DFT results

## MoO$_2$Cl$_2$ adsorbed on Si-terminated Mo$_3$Si(110) precovered with 11.8 O per nm², lateral cell area: 1.35 nm²
rev-vdW-DF2 results
remark: the surface itself rearranges; the layer rearranges into a higher form than its reference, and a lower one may exist; it may split as it lands; the layer has a lower arrangement that the search missed
longest Mo-O bond length within the adsorbate: 2.11 Å